DFT results

Q: What does ωB97M-V/SMD//B3LYP-D4 with 12 explicit outer waters plus a DLPNO-CCSD(T) correction found without them give for the aqueous equilibrium [Cu(H2O)4]⁺ + C7H6N2 ⇌ [Cu(C7H6N2)(H2O)2]⁺ + 2 H2O (ligand, in any protonation state: benzimidazole) (remark: the same calculation in ωB97M-V/SMD missed its lab check; the method's mean absolute error on like measurements is 2.3 log units)?
A: The log10 of the binding constant at 25 °C is 7.6.

Q: What does optB88-vdW//rev-vdW-DF2 give for the reaction MoCl2* → MoCl* + Cl* on Mo(110) precovered with 5.3 C per nm² (1.12 nm² cell) (remark: this method puts whole depositions too far uphill; the surface itself rearranges; the layer rearranges into a higher form than its reference, and a lower one may exist; the layer has a lower arrangement that the search missed)?
A: The reaction energy (each species adsorbed separately) is -0.91 eV.

Task: estimate the rev-vdW-DF2 result for CNC(CH3)(O)NC* → CH3C(O)NC* + CN* on Ni(111) (remark: this method missed its lab check).
Answer: activation barrier from the adsorbed reactant 0.03 eV

Q: What does r²SCAN on r²SCAN+rVV10 geometries give for intact adsorbed N2H4 on amorphous HfO2 with 6.7 OH groups/nm² (coverage 0.84 per nm²) (remark: one small patch, and a learned potential made the glass)?
A: The shift of the vacuum level by the adsorbate (relative to the adsorbate-free surface) is -0.28 eV.

Q: What does HSE06 on r²SCAN geometries give for a Zn atom (neighbours O at 2.02, 2.05, 2.06 and 2.24 Å; H at 1.76 Å; nearest metal Zn at 2.76 Å; 1.76 Å from the defect) at interstitial H (charge 0; as H on metal; nearest metals Zn at 1.7 Å, Zn at 1.8 Å, Zn at 2.5 Å, Zn at 2.8 Å and Zn at 2.8 Å) in amorphous In-Zn oxide (In:Zn = 1:3) (remark: a learned potential made the glass; the structure isn't a minimum in HSE06; the isotropic part lacks core polarization; this form is never the stable one in HSE06)?
A: The isotropic ⁶⁷Zn hyperfine coupling is -41.7 MHz, the principal ⁶⁷Zn hyperfine value (smallest in size) is -23.2 MHz, the principal ⁶⁷Zn hyperfine value (middle in size) is -47.5 MHz and the principal ⁶⁷Zn hyperfine value (largest in size) is -54.4 MHz.

Task: estimate the r²SCAN+rVV10//rev-vdW-DF2 result for the reaction Ir(EtCp)(chd)(g) + 13 HCOOH(g) → Ir(s) + 26 CO(g) + 43/2 H2(g) (chd: 1,3-cyclohexadiene) (remark: this method missed its lab check, putting depositions too far uphill).
Answer: electronic reaction energy 34.64 eV, reaction free energy with each gas at 1 bar (200 °C) 6.73 eV, reaction free energy with each gas at 1 bar (300 °C) 2.09 eV and reaction free energy with each gas at 1 bar (400 °C) -2.59 eV

Task: estimate the HSE06 (partly with r²SCAN force constants) + T-matrix and Boltzmann transport result for a Ru-on-Si substitution in 4H-SiC (4H polytype, hexagonal (h) Si site, neutral, 1e20 defects/cm³, averaged over directions) (remark: the same calculation in r2SCAN missed its lab check; from a small supercell, whose images affect the defect strongly).
Answer: lattice thermal conductivity at 300 K (with only the defect's mass change) 194 W/(m K) and lattice thermal conductivity at 300 K (with only the defect's force-constant change) 328 W/(m K)

Task: estimate the RPBE//rev-vdW-DF2 result for the elementary step CCCCC* → CCCC* + C* on RuAl(100) with Al termination (remark: not checked against measurements).
Answer: reaction energy (each species adsorbed separately) 1.04 eV

Q: What does r²SCAN+rVV10 give for the band of the bend of OH bonded to two In (3 modes per cell) on hydroxylated bixbyite In2O3(111) surface with 3.4 bridging OH/nm² (1.8 nm² cell) (remark: such values missed their lab check in r2SCAN+rVV10)?
A: The harmonic wavenumber (intensity-weighted mean) is 757 cm-1 and the harmonic wavenumber with D in place of H is 567 cm-1.

Task: estimate the RPBE//rev-vdW-DF2 result for the reaction Ta((CH3)3CN)(CH3NCH2)(N(CH3)2)2* → Ta((CH3)3CN)(N(CH3)2)2* + CH3NCH2* on Al-terminated Al3Ta(110) (remark: this method puts whole depositions too far uphill).
Answer: reaction energy (each species adsorbed separately) -0.08 eV

Q: What does rev-vdW-DF2 give for the Langmuir–Hinshelwood reaction PtCl2(CO)2* + SiI3* → PtCl(CO)2* + SiClI3* on the Si termination of PtSi(011) (axis convention b < a < c) (remark: this method missed its lab check; a pose with a barely broken bond is lower; the path may rise further; only an estimate, as no saddle converged; the top lies below the separated reactants or products)?
A: The activation barrier from the separately adsorbed reactants is -0.21 eV.

Task: estimate the LDA + Landauer transport result for Mn substituting for Cu at the (101)[010] symmetric tilt grain boundary in θ-CuAl2 (4.34 solute atoms per nm²) (remark: the same calculation in r2SCAN missed its lab check on pure metals' clean boundaries; a lower structure of the clean boundary exists; the solute hardly binds there; the solute's site lies off the boundary plane; the functionals differ widely on the added resistance; what a magnetic solute adds depends strongly on the functional; the functionals differ on the solute's moment; may not be converged).
Answer: specific resistance of one spin channel alone (spin up) 2.32 fΩ m² and specific resistance of one spin channel alone (spin down) 3.11 fΩ m²

Q: What does ωB97M-V//r²SCAN+rVV10 give for tricarbonyl(1,3-cyclohexadiene)ruthenium adsorbed on hydroxylated monoclinic ZrO2(-111), with 4.5 bridging OH per nm² (1.33 nm² cell) (remark: not checked against measurements)?
A: The molecular adsorption energy (negative if bound) is -0.91 eV.

Task: estimate the ωB97X-D3(BJ) result for gaseous GaOI⁻ (doublet, anion of: iodooxogallium).
Answer: zero-point energy 0.067 eV

Q: What does RPBE give for CaNi2Si2 (calcium nickel silicide) in I4/mmm, #139 (remark: not checked against measurements)?
A: The Fermi surface area summed over both spins is 31.4 Å⁻², the mean Fermi velocity is 5.43 ×10⁵ m/s and the density of states at the Fermi level is 0.595 states/(eV atom).

Task: estimate the ωB97M-V//ωB97X-D3(BJ) result for the gas-phase dissociative ionization e⁻ + MoO(acac) → Mo(acac) + O⁺ + 2 e⁻ (acac: acetylacetonato) (remark: not checked against measurements; a ground state's spin is unsure).
Answer: thermochemical threshold energy at 0 K 20.92 eV

Q: What does HSE06 ΔSCF on r²SCAN geometries give for a Ga atom (neighbours O at 1.82, 1.87 and 1.88 Å; H at 1.56 Å; nearest metal Zn at 2.91 Å; 1.56 Å from the defect) at interstitial H (charge -1; as H on metal; nearest metals Ga at 1.6 Å, Zn at 2.1 Å, In at 3.1 Å, Zn at 3.2 Å and In at 3.3 Å) in amorphous In-Ga-Zn oxide (In:Ga:Zn = 3:1:2) (remark: not checked against measurements; a learned potential made the glass; usually not the lowest form at this charge; includes a lasting rearrangement of the glass; without the cell's charged background, about 0.2 eV higher per unit of positive charge)?
A: The core-level Ga 2p binding-energy shift (relative to its element's mean in the defect-free film) is -0.24 eV.

Task: estimate the rev-vdW-DF2 result for Zn in place of one Ti atom 4.2 Å below the Al-terminated γ-TiAl(110) surface (indices of the four-atom cell).
Answer: height of Zn above the clean surface's top atoms -4.14 Å, displacement of Zn from the lattice site 0.01 Å, distance from Zn to the nearest Ti 2.73 Å, distance from Zn to the nearest Al 2.84 Å, Bader charge of Zn -0.70 e and largest displacement of a host atom 0.10 Å

Q: What does r²SCAN+rVV10 give for one Li atom on suspended single-layer 1T-HfS2 with a closest-spaced pair of V_S, one per face (where it lands) (remark: this method missed its lab check)?
A: The distance from the sheet's mid-plane is 2.69 Å.

Q: What does ωB97M-V//ωB97X-D3(BJ) give for the gas-phase dissociative electron attachment e⁻ + AlHPh → AlH⁻ + Ph (remark: not checked against measurements)?
A: The thermochemical threshold energy at 0 K is 2.22 eV.

Task: estimate the PBE0-D3(BJ)//ωB97X-D3(BJ) result for electron-impact ion-pair formation from gas-phase NiHCl giving NiCl⁺ and H⁻ (remark: not checked against measurements).
Answer: thermochemical threshold energy at 0 K 10.87 eV

Q: What does DFT (r2SCAN) give for Pca2₁ ZrO2 with 12.5% Ga on cation sites, compensated by vacancies on 3.12% of O sites ((001) film at 0% biaxial strain, one quasi-random Zr28Ga4O62 cell, single domain, axis 1 the long one and 3 along the polarization as counted from fluorite) (remark: not checked against measurements; the polar phase is strongly distorted)?
A: The elastic constant C11 is 269 GPa, the elastic constant C22 is 355 GPa, the elastic constant C33 is 367 GPa, the elastic constant C23 is 126 GPa, the elastic constant C13 is 90 GPa and the elastic constant C12 is 117 GPa.

Q: What does r²SCAN+rVV10 give for the band of the O-H stretch of weakly hydrogen-bonded OH bonded to Ga (5 modes per cell) on GaN(0001) covered by 3/4 ML OH + 1/4 ML H2O at Ga atop sites (1.0 nm² cell) (remark: the slab has an unscreened polarization field; rough for a hydrogen-bonded group)?
A: The anharmonic wavenumber (Morse estimate) is 3473 cm-1.

Task: estimate the r²SCAN+rVV10 result for the etch step *AlCl + HCl(g) → *AlCl-Cl + H (on 1 N) (HCl splitting its H-Cl bond; once the site has reacted with 1 HCl) on bare AlN(10-10) (0.93 nm² cell) (remark: not checked against measurements; a barrierless path may exist; a higher saddle may lie on the way; other bonds change too; the product isn't quite the equation's; the saddle covers only a later part of the step; the saddle covers only part of the step).
Answer: reverse barrier 0.05 eV

Task: estimate the ωB97X-D3(BJ) result for TaF5 + SiH2 → Ta(SiH2F)F4 (insertion, gas phase).
Answer: reaction entropy at 298 K and 1 bar -136.5 J/(mol K) and zero-point contribution to the reaction enthalpy 16.0 kJ/mol

Task: estimate the PBE0-D3(BJ)//ωB97X-D3(BJ) result for electron-impact ion-pair formation from gas-phase CuHF giving CuF⁺ and H⁻ (remark: not checked against measurements).
Answer: thermochemical threshold energy at 0 K 11.62 eV

Task: estimate the r²SCAN+rVV10//rev-vdW-DF2 result for the reaction Ni(tmeda)Cl2* + H* → Ni(tmeda)Cl* + HCl* on Al/Ni-terminated NiAl(110) (tmeda: tetramethylethylenediamine) (remark: this method puts whole depositions too far uphill).
Answer: reaction energy (each species adsorbed separately) 0.70 eV

Task: estimate the hybrid DFT (HSE06) result for wurtzite AlN with Mg and Hf substituting for 12.5% and 12.5% of all cations, respectively, and successively filling neighboring (0001) planes (stress-free, Al36Mg6Hf6N48 cell).
Answer: static permittivity perpendicular to c (at fixed strain) 8.65 and static permittivity along c (at fixed strain) 9.62

Task: estimate the DFT (r2SCAN) result for an O atom (bonded to 2 In and 1 Ga; 3.85 Å from the defect) at an O vacancy holding one H (charge -1; as H on metal; the missing O was bonded to 1 In, 1 Ga and 1 Zn; nearest metals In at 2.2 Å, In at 2.6 Å, Ga at 3.3 Å, Zn at 3.6 Å and Ga at 3.8 Å) in amorphous In-Ga-Zn oxide (In:Ga:Zn = 2:1:1) (remark: not checked against measurements; a learned potential made the glass; it may ionize in a larger cell; metals trap two of the electrons, and in HSE06 such forms are almost never as stable as charge +1; includes a lasting rearrangement of the glass; without the cell's charged background, about 0.2 eV higher per unit of positive charge; with the core hole its sign may differ).
Answer: initial-state O 1s binding-energy shift (relative to its element's mean in the defect-free film) 0.00 eV and initial-state O 1s binding-energy shift (relative to the same atom without the defect) 0.18 eV

Task: estimate the PBE0-D3(BJ) result for the gas-phase reaction TiCp2(OiPr)2 → TiCp2H(OiPr) + Me2CO.
Answer: magnitude of the transition state's imaginary frequency 254 cm-1, C-H distance in the transition state (breaking bond) 1.340 Å, Ti-O distance in the transition state (breaking bond) 2.757 Å and Ti-H distance in the transition state (forming bond) 1.813 Å

Q: What does B2GP-PLYP-D3(BJ)//ωB97X-D3(BJ) give for gaseous GaHEt2 (name: diethylhydridogallium) (remark: not checked against measurements)?
A: The adiabatic ionization energy is 8.27 eV.

Q: What does DFT (r2SCAN) give for an O atom (bonded to 1 In, 1 Ga and 1 Zn; 3.04 Å from the defect) at an O vacancy holding one H (charge +1; as H on metal; the missing O was bonded to 2 In and 2 Zn; nearest metals Zn at 1.8 Å, In at 2.2 Å, Zn at 2.6 Å, In at 3.1 Å and Ga at 3.1 Å) in amorphous In-Ga-Zn oxide (In:Ga:Zn = 3:1:1) (remark: such values missed their lab check; a learned potential made the glass)?
A: The quadrupole coupling C_Q of ¹⁷O is 5.10 MHz and the field-gradient asymmetry η is 0.37.